DFT results

Formula	Space group	Functional	Result
Hg2OS	I-42d	r²SCAN	theoretical density 8.631 g/cm^3; average distance from each atom to its closest neighbor 2.351 Å; a 5.556 Å; length of lattice vector c 11.20 Å; mean distance d_avg of the 2 nearest atoms from the Hg site 2.281 Å
WAl3	I4/mmm	GW (G0W0 from PBE)	calculated band gap Eg 0.00 eV